Simulation summary

## the gas-phase abstraction Pt(CH3)3Cp + Cl → Pt(CH2)(CH3)2Cp + HCl
ωB97X-D3(BJ) results
reaction entropy at 298 K and 1 bar: 28.9 J/(mol K)
zero-point contribution to the reaction enthalpy: -19.0 kJ/mol

## reaction Ru(CH2CHCHCH2)(PhEt)* → Ru(CH2CHCHCH2)* + PhEt* on Ru(10-15) precovered with 5.9 NH per nm², 1.69 nm² cell, PhEt: ethylbenzene
harmonic transition-state theory on optB88-vdW//rev-vdW-DF2 results
remark: the same calculation in rev-vdW-DF2 missed its lab check on clean surfaces' barriers; the layer rearranges into a higher form than its reference, and a lower one may exist; the barrier may be far too high, as the path may not begin at the reactant's lowest pose; the search may have missed a lower arrangement of the layer; may be too fast, as any rise to the separated fragments isn't counted
log10 of the forward rate constant in s⁻¹ (200 °C): 4.8
log10 of the forward rate constant in s⁻¹ (300 °C): 6.2
log10 of the forward rate constant in s⁻¹ (400 °C): 7.2

## clean MgO(100), ordered monolayer of the sulfonic acid C12H26O3S (R-SO3H → RSO3* + H*, R = dodecyl, H* on a surface anion), Γ = 4.55 molecules nm⁻², 2/cell
rev-vdW-DF2 results
number of gauche bonds in the tails: 0 per cell
mean number of bonds to the surface: 2 per molecule
mean bond length from the molecule's O to the surface's Mg: 2.05 Å

## Sb interstitial in a-SiBCN with 8% H, 0 charge state, average over supercells
r2SCAN results
remark: the glass is a bond-switching model; charge or spin leaves the guest in some cells
Bader charge of Sb (at the transition state of migration): 0.54 e
net spin moment (at the transition state of migration): 1 μB
distance from Sb to its nearest atom (at the transition state of migration): 2.16 Å
strain energy of the glass (at the transition state of migration): 1.14 eV

## gas-phase reaction MoCp2 + Si(OH)(NH2)3 → MoH(OSi(NH2)3)Cp2, second reactant: a molecular model of a silanol on nitride; surface modeled: silicon nitride
ωB97X-D3(BJ) results
Hirshfeld charge on the Mo in the product: 0.51 e

## alpha-aluminum oxide (R-3c), vacancy–C defect pair (v_O–C_Al), net magnetization 0 μB (q = +3), 1 μB (q = +2), metastable geometry for q = +2
HISS results
remark: it has rearranged away from the named sites; one charge is never the lowest (negative U); an unsure charge correction; this method missed its lab check
transition level above valence band (+3/+2): 4.76 eV
transition level below conduction band (+3/+2): 4.69 eV

## amorphous In-Ga-Zn oxide (In:Ga:Zn = 3:1:1), random O atom, defect-free
LAK with a full core hole on r2SCAN geometries results
remark: such values missed their lab check; a learned potential made the glass
onset of the O K-edge absorption (where the cross-section reaches 0.25 Mb, with 1 eV broadening, calibrated to ZnO's measured peak, mean over 64 sites): 531.79 eV
onset of the O K-edge absorption (where the cross-section reaches 0.25 Mb, with 1 eV broadening, calibrated to ZnO's measured peak, lowest of 64 sites): 530.61 eV
onset of the O K-edge absorption (where the cross-section reaches 0.25 Mb, with 1 eV broadening, calibrated to ZnO's measured peak, highest of 64 sites): 532.82 eV
scatter (1σ) of the onset of the O K-edge absorption (over 64 sites): 0.42 eV
onset of the O K-edge absorption (where the cross-section reaches 0.25 Mb, with 1 eV broadening, calibrated to ZnO's measured peak, mean over the 15 sites where it's bonded to 2 In and 1 Ga): 531.89 eV
onset of the O K-edge absorption (where the cross-section reaches 0.25 Mb, with 1 eV broadening, calibrated to ZnO's measured peak, mean over the 7 sites where it's bonded to 2 In, 1 Ga and 1 Zn): 532.06 eV

## diamond cubic silicon, substitutional Bi atom (Bi_Si), charge 0, spin 1/2, about Td symmetry, nucleus: Si with 3 Si at 2.33 Å and 1 Bi at 2.63 Å, with the most spin, mean of 4 alike
DD-PBE0 on HSE06 geometries results
remark: the cell is far too small for this state; the isotropic part lacks core polarization
isotropic ²⁹Si hyperfine coupling a: -2.85 MHz
axial ²⁹Si hyperfine coupling b (A∥ = a + 2b): -5.01 MHz

## anatase TiO2(001) ALD starting surface with 4.7 terminal hydroxyls (OH) per nm², reaction O-H* + O-TiBr3* → (O)2TiBr2* + HBr (later ligand exchange; following O-H* + TiBr4 → O-TiBr3* + HBr; the grafted Ti is bonded to one O and one OH of the surface), periodic surface cell, 1.28 nm²
RPBE//r2SCAN+rVV10 results
remark: not checked against measurements
reaction energy (to the separated products): -0.16 eV
reaction energy (to the adsorbed products, before desorption): -0.03 eV
desorption energy of the gaseous product: -0.13 eV

## elementary step N2O* → N2* + O* over Mo(110) in the presence of 1.7 adsorbed PhEt molecules per nm², 1.75 nm² cell, PhEt: ethylbenzene
harmonic transition-state theory on RPBE//rev-vdW-DF2 results
remark: it may split as it lands; the layer rearranges into a higher form than its reference, and a lower one may exist; the search may have missed a lower arrangement of the layer; no saddle was found on the path
log10 of the forward rate constant in s⁻¹ (200 °C): 11.2
log10 of the forward rate constant in s⁻¹ (300 °C): 11.6
log10 of the forward rate constant in s⁻¹ (400 °C): 11.9

## monoclinic hafnia (P21/c), vacancy–Zr defect pair (v_O–Zr_Hf), +1 charge state, spin-1/2, at the O site with 3 Hf neighbors at an average distance of 2.08 Å, near-C1 symmetry
HSE06 results
net spin on all the Hf atoms: 0.37 electrons
net spin on all the O atoms: 0.34 electrons
net spin on all the Zr atoms: 0.29 electrons

## a shorted capacitor of wurtzite Al0.67Sc0.33N (0001) on Pt(111) and under Hf-ended HfN(111), 8 cation planes thick, ordered alloy with zigzag chains of the rarer cation, fcc Pt and rock-salt HfN strained to fit the film, abrupt single-domain model, polarized away from the top interface
TASK on r2SCAN+rVV10 geometries results
remark: the same calculation in HSE06 missed its lab check
electron barrier (interface that the polarization points away from): 1.17 eV
electron barrier (interface that the polarization points toward): 2.75 eV
hole barrier (interface that the polarization points away from): 2.87 eV
hole barrier (interface that the polarization points toward): 1.30 eV

## amorphous InGaZnO_x (In/Ga/Zn molar ratio 2/3/1), O atom (bonded to 1 In and 2 Ga; 3.18 Å from the defect) at an O vacancy (charge 0; the missing O was bonded to 3 In; nearest metals In at 1.4 Å, In at 2.1 Å, In at 2.2 Å, Ga at 3.1 Å and Zn at 3.3 Å)
LAK on r2SCAN geometries results
remark: such values missed their lab check; a learned potential made the glass
quadrupole coupling C_Q of ¹⁷O: 5.64 MHz

## α-cristobalite SiO2(101) with 4.9 single silanols per nm², O atom (in Cl2HO3Si; bonded to 2 O) of the adsorbed product of the step O-SiHCl2* + O3 → O-SiCl2(OOOH)* (earlier: SiHCl3 binds at O-H and loses Cl as HCl), coverage 0.61 per nm²
HSE06 ΔSCF on r2SCAN+rVV10 geometries results
remark: its lab check passed, but had no case like this; the product may have lower forms; less sure, as electrons probably drifted into a level that the hole pulls down
core-level O 1s binding energy (from the vacuum level of the adsorbate-free surface, calibrated to one measured line): 541.28 eV
core-level O 1s binding-energy shift (relative to the substrate's own line): 3.33 eV

## amorphous indium gallium oxide with an atomic In:Ga ratio of 1:5, O atom (bonded to 1 In and 2 Ga; 3.09 Å from the defect) at an O vacancy (charge 0; the missing O was bonded to 4 Ga; nearest metals Ga at 1.9 Å, Ga at 1.9 Å, Ga at 2.4 Å, Ga at 2.8 Å and Ga at 3.1 Å)
HSE06 on r2SCAN geometries results
remark: such values missed their lab check; a learned potential made the glass; includes a lasting rearrangement of the glass
quadrupole coupling C_Q of ¹⁷O: 5.20 MHz

## amorphous indium zinc oxide with an atomic In:Zn ratio of 1:3, O atom (bonded to 4 Zn; 2.82 Å from the defect) at an O vacancy holding one H (charge -1; as H on metal; the missing O was bonded to 1 In and 3 Zn; nearest metals Zn at 1.9 Å, Zn at 2.0 Å, Zn at 2.1 Å, In at 2.2 Å and Zn at 3.1 Å)
r2SCAN results
remark: such values missed their lab check; a learned potential made the glass; it may ionize in a larger cell; metals trap two of the electrons, and in HSE06 such forms are almost never as stable as charge +1
quadrupole coupling C_Q of ¹⁷O: 2.09 MHz
field-gradient asymmetry η: 0.61

## zinc-blende gallium phosphide (F-43m), H–N defect pair (H_i–N_P), C2v-symmetric defect, net charge -1
PBEsol at r2SCAN's lattice results
remark: the cell may be too small
mean distance from H to 2 Ga neighbours (for the defect's H, 64-site cell, one k-point): 1.800 Å
mean distance from N to 2 Ga neighbours (for the defect's N, 64-site cell, one k-point): 1.999 Å

## SiCl(CH3)3 + SiCl3 → Si(CH3)3 + SiCl4 (abstraction, gas phase)
transition-state theory with Eckart tunneling on ωB97M-V//ωB97X-D3(BJ) results
log10 of the rate constant in cm³ molecule⁻¹ s⁻¹ (100 °C, high-pressure limit): -27.6
log10 of the rate constant in cm³ molecule⁻¹ s⁻¹ (200 °C, high-pressure limit): -24.9
log10 of the rate constant in cm³ molecule⁻¹ s⁻¹ (300 °C, high-pressure limit): -23.1
log10 of the rate constant in cm³ molecule⁻¹ s⁻¹ (400 °C, high-pressure limit): -21.8

## isolated Y atom on pristine W2N(001) (tetragonal, prototype β-Mo2N)
r2SCAN+rVV10 results
remark: this method missed its lab check on barriers; the slab's magnetism may be an artefact; the surface is metastable, as it has a lower form
hopping diffusion barrier in the easiest direction: 0.958 eV

## amorphous In-Ga-Zn oxide (In:Ga:Zn = 1:4:1), O atom (neighbours Ga at 1.80 Å (which has 4 O), Ga at 1.83 Å (4 O); 2.56 Å from the defect) at interstitial H (charge -1; as H on metal; nearest metals Ga at 1.7 Å, Zn at 1.9 Å, Ga at 2.5 Å, Ga at 2.6 Å and Ga at 3.2 Å)
r2SCAN results
remark: such values missed their lab check; a learned potential made the glass; usually not the lowest form at this charge
quadrupole coupling C_Q of ¹⁷O: -6.26 MHz
field-gradient asymmetry η: 0.41

## germanium (Fd-3m), Cr substituting for Ge at the Lomer dislocation, Burgers vector 1/2⟨110⟩, line along ⟨110⟩, glide plane (001), core structure: 5/7 ring, one defect per 16.1 Å of line
dielectric-dependent r2SCAN hybrid on r2SCAN geometries results
remark: the same calculation in r2SCAN missed its lab check in Si; an electronic state is unsure; the crystal between the cell's cores is strongly sheared
binding energy to the dislocation (positive if they attract, Fermi level 12% of the way up the gap, charge -2 at the core and 0 in the bulk): 0.71 eV

## diffusion of the pair of substitutional Al and a vacancy on Si sites along the Σ3 (111)[1-10] symmetric tilt grain boundary in fluorite NiSi2
PBEsol results
remark: not checked against measurements
migration barrier (along [1-10]): 1.34 eV
migration barrier (along [11-2]): 1.34 eV
migration barrier in the easiest direction minus the bulk's: 0.04 eV
migration barrier in the easiest direction minus the bulk's, plus the segregation energy: 1.23 eV

## IGZO (P2/m), vacancy–Si defect pair (v_In–Si_Ga), cation-ordered structure, In site coordinated by 6 O, average distance 2.19 Å, total magnetic moment 1 μB for q = -1 and 0 μB for q = -2
HISS + one-dimensional multiphonon theory with HSE06 coupling results
remark: from an extrapolated curve; near or past the s-wave limit, so it only shows fast capture; such values missed their lab check badly, and real capture can be far faster
direct multiphonon capture cross-section at 300 K (hole capture at charge -2): 3.8e-14 cm²

## silicon-rich hydrogenated amorphous silicon nitride (SiN:H) with 13% H (modelled as Si52N56H16), reaction Si-N + HCl → Si-Cl + H-N of one molecule with one Si-N bond, at one 1.75 Å bond picked as typical, with the attacked Si bonded to 1 H and 3 N, and the leaving N to 3 Si at angles of 108° and 133° to the bond
r2SCAN+rVV10 results
remark: this method missed its lab check on reaction energies; the glass is a bond-switching model
reaction energy (from the free gas and the empty glass, negative if favourable): 0.11 eV

## aqueous [Hf(HPO4)(OH)(H2O)4]⁺, pentagonal bipyramidal, singlet, ligand bound by 2 phosphoryl O, protonated at phosphoryl O; ligand, in any protonation state: phosphate
ωB97M-V/SMD//B3LYP-D4 with 12 explicit outer waters results
total intrinsic atomic orbital charge on the outer waters: 0.51 e

## CH3OH(ads) → CH2OH(ads) + H(ads) on Rh(211) at a CO precoverage of 9.4 nm⁻², cell cross-section 1.07 nm^2
harmonic transition-state theory on optB88-vdW//rev-vdW-DF2 results
remark: the same calculation in rev-vdW-DF2 missed its lab check on clean surfaces' barriers; the barrier may be far too high, as the path may not begin at the reactant's lowest pose; any barrier to entering the layer is left out
log10 of the reaction probability per collision from the gas (300 °C, if the layer doesn't block it): -5.8

## AbC AcB-stacked SnSSe on ZrSe2, with SnSSe ordered Se-Sn-S from the bottom, site order bottom to top, uppercase = anion, coherently strained layers
HSE06 on r2SCAN+rVV10 geometries results
remark: not checked against measurements
computed band gap: 1.09 eV

## lone niobium adatom on suspended monolayer 1H-WSe2 with one oxygen dopant replacing an Se atom of the upper face
RPBE on r2SCAN+rVV10 geometries results
remark: the same calculation in r2SCAN+rVV10 missed its lab check; the highest hop lies on one face, not in the crossing
energy relative to the free atom (at the transition state for passing through): -0.89 eV
energy relative to an adatom on the pristine sheet (at the transition state for passing through): 0.33 eV

## hydroxylated β-Ga2O3(010) with 5.8 terminal and 5.8 bridging OH/nm², reaction O-ZnCl* + H2O → O-Zn(OH)* + HCl (co-reactant's ligand exchange; following O-H* + ZnCl2 → O-ZnCl* + HCl; the grafted Zn is bonded to one O and two OH of the surface), periodic surface cell, 1.37 nm²
rev-vdW-DF2//r2SCAN+rVV10 results
remark: r2SCAN+rVV10 missed its lab check on barriers; the barrier may be largely the molecule's release from another site; the reference surface relaxed to a lower form
activation barrier (from the adsorbed state): 1.38 eV
transition-state energy (relative to the separated reactants): 0.67 eV
reverse barrier (from the adsorbed products): 0.00 eV
overall barrier (largest rise from any state to a later one, desorption included): 1.63 eV

## titanium disilicide (Cmcm), freestanding (010) thin film (t = 4.28 nm), atomic layers: 31, termination: Si on Ti (both faces), unrelaxed first interlayer spacing: 1.99 Å, temperature: 300 K, current direction: [001]
RPBE on rescaled r2SCAN geometries results
remark: not checked against measurements
ballistic conductance per width: 22.3 G₀/nm
ballistic conductance per cross-sectional area: 0.400 ×10¹⁵ S/m²
ratio to the bulk's ballistic conductance per area: 1.09
ratio to the bulk's conductivity (at the same constant relaxation time): 0.985

## fluorinated w-ZnO(10-10), 11.9 F nm⁻², surface O atom (bonded to 4 Zn; 1.6 Å below the adsorbate-free surface's top heavy atom) beside intact adsorbed iPrOH, adsorbed at an areal density of 0.75/nm²
r2SCAN ΔSCF on r2SCAN+rVV10 geometries results
remark: its lab check passed, but had no case like this; the surface is metastable, as it has a lower form; a bond of the surface opens
core-level O 1s binding energy (from the vacuum level of the adsorbate-free surface, calibrated to one measured line): 537.28 eV
core-level O 1s binding-energy shift (relative to the substrate's own line): 0.11 eV
initial-state part of the O 1s shift (relative to the substrate's own line): -0.14 eV
final-state (screening) part of the O 1s shift (relative to the substrate's own line): 0.25 eV

## Ge-O bond breaking by H2O2(aq), without O-O scission, in GeO modeled as a Ge(OH)-OGeOH cluster, 3 additional explicit water molecules, 1 M etchant, associative mechanism
ωB97M-V/C-PCM//B3LYP-D4 results
remark: this method missed its lab check
Gibbs energy of the reactant complex relative to the separated reactants (25 °C): 33.4 kJ/mol
Gibbs energy of the first intermediate relative to the separated reactants (adduct, 25 °C): -4.2 kJ/mol
Gibbs energy of the second transition state relative to the separated reactants (3 H transfers, 25 °C): 33.8 kJ/mol
Gibbs energy of the second intermediate relative to the separated reactants (adduct, 25 °C): 10.6 kJ/mol
Gibbs energy of the product complex relative to the separated reactants (25 °C): -1.5 kJ/mol